{"formula": "AgGe2As3", "sg": "#9", "xc": "PBEsol", "Hill shear modulus [GPa]": 25.00, "Hill Young's modulus EH [GPa]": 66.44, "νH": 0.329, "polycrystalline longitudinal sound velocity [km s⁻¹]": 4.186, "isotropic aggregate VS [km s⁻¹]": 2.113, "elastic Debye temperature θD [K]": 245.8}
{"formula": "Mg-Pt-Ag compound Mg4Pt2Ag", "sg": "#166", "xc": "PET-MAD-S 1.6 (machine-learned potential)", "Hill shear modulus [GPa]": 34.06, "Hill Young's modulus EH [GPa]": 89.34, "elastic tensor component C11 [GPa]": 129.2, "elastic tensor component C12 [GPa]": 65.43, "elastic tensor component C13 [GPa]": 49.13, "elastic tensor component C33 [GPa]": 126.8}
{"formula": "zinc tantalum nitride (ZnTa2N4)", "sg": "#227", "xc": "PBEsol", "Hill shear modulus [GPa]": 120.7, "Hill Young's modulus EH [GPa]": 306.5, "elastic tensor component C11 [GPa]": 344.2, "elastic tensor component C12 [GPa]": 160.3, "elastic tensor component C44 [GPa]": 144.8, "νH": 0.270}
{"formula": "Hf-Ti-Zn compound HfTi2Zn3", "sg": "#123", "xc": "PET-OMat-S (machine-learned potential)", "Hill shear modulus [GPa]": 48.67, "Hill Young's modulus EH [GPa]": 127.6, "elastic tensor component C11 [GPa]": 139.5, "elastic tensor component C12 [GPa]": 99.27, "elastic tensor component C13 [GPa]": 99.22, "elastic tensor component C33 [GPa]": 137.8}
{"formula": "Cs4Se2Te3S", "sg": "#1", "xc": "MACE-MPA-0 (machine-learned potential)", "Hill shear modulus [GPa]": 4.36, "Hill Young's modulus EH [GPa]": 11.35, "max. Γ phonon freq. (computed cell) [cm^-1]": 335.0, "excess enthalpy over a mechanical mixture of Cmc21 Cs2SeS2 and Cmc21 Cs2SeTe2 [meV/atom]": 5.235, "νH": 0.302, "polycrystalline longitudinal sound velocity [km s⁻¹]": 1.958}
{"formula": "Mg-Sc-Pd compound Mg2Sc3Pd4", "sg": "#164", "xc": "SevenNet-l3i5 (machine-learned potential)", "Hill shear modulus [GPa]": 13.93, "Hill Young's modulus EH [GPa]": 39.40, "elastic tensor component C11 [GPa]": 118.8, "elastic tensor component C12 [GPa]": 83.95, "elastic tensor component C13 [GPa]": 44.53, "elastic tensor component C33 [GPa]": 112.2}
{"formula": "ZrRh", "sg": "Cmcm", "xc": "PET-OMAD-S (machine-learned potential)", "Hill shear modulus [GPa]": 52.25, "Hill Young's modulus EH [GPa]": 141.8, "νH": 0.357, "polycrystalline longitudinal sound velocity [km s⁻¹]": 5.061, "isotropic aggregate VS [km s⁻¹]": 2.389, "elastic Debye temperature θD [K]": 307.7, "expt.": "ZrRh (phase not stated): Debye temperature 300 K (calorimetric)"}
{"formula": "manganese cobalt aluminum boride (Mn2CoAl2B2)", "sg": "#65", "xc": "PET-OMat-S (machine-learned potential)", "Hill shear modulus [GPa]": 127.1, "Hill Young's modulus EH [GPa]": 314.3, "νH": 0.236, "polycrystalline longitudinal sound velocity [km s⁻¹]": 7.884, "isotropic aggregate VS [km s⁻¹]": 4.635, "elastic Debye temperature θD [K]": 714.8}
{"formula": "La2SeS3", "sg": "Imm2", "xc": "MACE-MPA-0+D3(BJ) (machine-learned potential)", "Hill shear modulus [GPa]": 18.30, "Hill Young's modulus EH [GPa]": 49.33, "max. Γ phonon freq. (computed cell) [cm^-1]": 334.0, "excess enthalpy over a mechanical mixture of Immm LaSe2 and Immm LaS2 [meV/atom]": -11.13, "νH": 0.348, "polycrystalline longitudinal sound velocity [km s⁻¹]": 4.009}
{"formula": "La4PdPSe2", "sg": "#10", "xc": "PET-OMAD-S (machine-learned potential)", "Hill shear modulus [GPa]": 14.39, "Hill Young's modulus EH [GPa]": 40.28, "max. Γ phonon freq. (computed cell) [cm^-1]": 242.9, "νH": 0.400, "polycrystalline longitudinal sound velocity [km s⁻¹]": 3.646, "isotropic aggregate VS [km s⁻¹]": 1.489}
{"formula": "zirconium tungsten silicide (Zr2WSi2)", "sg": "#127", "xc": "PET-OMat-S (machine-learned potential)", "Hill shear modulus [GPa]": 114.9, "Hill Young's modulus EH [GPa]": 279.5, "elastic tensor component C11 [GPa]": 332.4, "elastic tensor component C12 [GPa]": 105.6, "elastic tensor component C13 [GPa]": 92.29, "elastic tensor component C33 [GPa]": 250.4}
{"formula": "scandium zinc cadmium silicide (Sc6ZnCd4Si)", "sg": "#38", "xc": "MACE-MPA-0 (machine-learned potential)", "Hill shear modulus [GPa]": 28.04, "Hill Young's modulus EH [GPa]": 73.35, "max. Γ phonon freq. (computed cell) [cm^-1]": 230.9, "excess enthalpy over a mechanical mixture of Cmmm Sc6Zn5Si and Cmmm Sc6Cd5Si [meV/atom]": 20.62, "νH": 0.308, "polycrystalline longitudinal sound velocity [km s⁻¹]": 4.330}
{"formula": "Cd4Se2STe", "sg": "#8", "xc": "PET-OMAD-S+D3(BJ) (machine-learned potential)", "Hill shear modulus [GPa]": 13.44, "Hill Young's modulus EH [GPa]": 37.23, "max. Γ phonon freq. (computed cell) [cm^-1]": 269.1, "excess enthalpy over a mechanical mixture of Cm Cd4Se3Te and Cm Cd4S3Te [meV/atom]": 2.737, "νH": 0.385, "polycrystalline longitudinal sound velocity [km s⁻¹]": 3.534}
{"formula": "Au-Cu-Ag compound Au9Cu2Ag", "sg": "#65", "xc": "PET-OMat-S (machine-learned potential)", "Hill shear modulus [GPa]": 16.23, "Hill Young's modulus EH [GPa]": 46.73, "max. Γ phonon freq. (computed cell) [cm^-1]": 170.9, "excess enthalpy over a mechanical mixture of P4/mmm Au3Cu and P4/mmm Au3Ag [meV/atom]": 17.04, "νH": 0.439, "polycrystalline longitudinal sound velocity [km s⁻¹]": 3.026}
{"formula": "Ta-Nb-W compound TaNb3W5", "sg": "#44", "xc": "PET-OMat-S (machine-learned potential)", "Hill shear modulus [GPa]": 76.47, "Hill Young's modulus EH [GPa]": 206.9, "max. Γ phonon freq. (computed cell) [cm^-1]": 229.9, "excess enthalpy over a mechanical mixture of I4/mmm Nb4W5 and I4/mmm Ta4W5 [meV/atom]": -0.350, "νH": 0.353, "polycrystalline longitudinal sound velocity [km s⁻¹]": 4.744}
{"formula": "BaSr3Ge2As4", "sg": "#4", "xc": "PET-OMAD-S (machine-learned potential)", "Hill shear modulus [GPa]": 24.23, "Hill Young's modulus EH [GPa]": 60.03, "max. Γ phonon freq. (computed cell) [cm^-1]": 269.0, "excess enthalpy over a mechanical mixture of P21/c Ba2GeAs2 and P21/c Sr2GeAs2 [meV/atom]": 7.989, "νH": 0.239, "polycrystalline longitudinal sound velocity [km s⁻¹]": 3.740}
{"formula": "MgZn5STe5", "sg": "#6", "xc": "SevenNet-l3i5+D3(BJ) (machine-learned potential)", "Hill shear modulus [GPa]": 17.47, "Hill Young's modulus EH [GPa]": 47.03, "max. Γ phonon freq. (computed cell) [cm^-1]": 319.1, "νH": 0.346, "polycrystalline longitudinal sound velocity [km s⁻¹]": 3.792, "isotropic aggregate VS [km s⁻¹]": 1.840}
{"formula": "potassium actinium chloride (KAcCl4)", "sg": "#123", "xc": "PBEsol", "Hill shear modulus [GPa]": 13.39, "Hill Young's modulus EH [GPa]": 34.65, "elastic tensor component C11 [GPa]": 58.20, "elastic tensor component C12 [GPa]": 28.38}
{"formula": "calcium wolframate", "sg": "#13", "xc": "PET-OMat-S+D3(BJ) (machine-learned potential)", "Hill shear modulus [GPa]": 44.10, "Hill Young's modulus EH [GPa]": 114.9, "νH": 0.302, "polycrystalline longitudinal sound velocity [km s⁻¹]": 5.075, "isotropic aggregate VS [km s⁻¹]": 2.702, "elastic Debye temperature θD [K]": 380.4, "expt.": "CaWO4 (I41/a): Young's modulus 96 GPa; CaWO4 (tetragonal, I41/a): shear modulus 37.18 GPa (295 K, Hill average of single-crystal elastic constants), Poisson's ratio 0.299 (293 K, Hill average of measured adiabatic single-crystal elastic constants), longitudinal speed of sound 4.616 km/s (293 K, Hill average of single-crystal elastic constants), transverse speed of sound 2.465 km/s (295 K, Hill average of measured adiabatic single-crystal elastic constants), Debye temperature 349.5 K (293 K, from elastic constants, Hill average of measured adiabatic single-crystal elastic constants)"}
{"formula": "tantalum cobalt boride (TaCo2B4)", "sg": "#71", "xc": "PET-OMat-S (machine-learned potential)", "Hill shear modulus [GPa]": 176.0, "Hill Young's modulus EH [GPa]": 440.0, "νH": 0.250, "polycrystalline longitudinal sound velocity [km s⁻¹]": 7.441, "isotropic aggregate VS [km s⁻¹]": 4.296, "elastic Debye temperature θD [K]": 695.6}
{"formula": "Zr-Co-Ni-Pt compound Zr4CoNiPt2", "sg": "#6", "xc": "MACE-MPA-0 (machine-learned potential)", "Hill shear modulus [GPa]": 39.61, "Hill Young's modulus EH [GPa]": 108.7, "max. Γ phonon freq. (computed cell) [cm^-1]": 189.6, "excess enthalpy over a mechanical mixture of Pmc21 Zr2CoPt and Pmc21 Zr2NiPt [meV/atom]": -2.972, "νH": 0.372, "polycrystalline longitudinal sound velocity [km s⁻¹]": 4.407}
{"formula": "MgLuNO", "sg": "#123", "xc": "HSE06", "Hill shear modulus [GPa]": 131.9, "Hill Young's modulus EH [GPa]": 314.1, "elastic tensor component C11 [GPa]": 332.5, "elastic tensor component C12 [GPa]": 57.12, "elastic tensor component C13 [GPa]": 94.11, "elastic tensor component C33 [GPa]": 375.3}
{"formula": "LaRhGa4SiGe", "sg": "#99", "xc": "PET-OMat-S (machine-learned potential)", "Hill shear modulus [GPa]": 34.75, "Hill Young's modulus EH [GPa]": 91.26, "max. Γ phonon freq. (computed cell) [cm^-1]": 356.1, "excess enthalpy over a mechanical mixture of P4/mmm LaRhGa4Si2 and P4/mmm LaRhGa4Ge2 [meV/atom]": 0.649, "νH": 0.313, "polycrystalline longitudinal sound velocity [km s⁻¹]": 4.358}
{"formula": "La-Pd-Cu-Al compound La3Pd2CuAl3", "sg": "#189", "xc": "MACE-MPA-0 (machine-learned potential)", "Hill shear modulus [GPa]": 27.53, "Hill Young's modulus EH [GPa]": 72.22, "elastic tensor component C11 [GPa]": 84.45, "elastic tensor component C12 [GPa]": 43.18, "elastic tensor component C13 [GPa]": 56.34, "elastic tensor component C33 [GPa]": 104.6}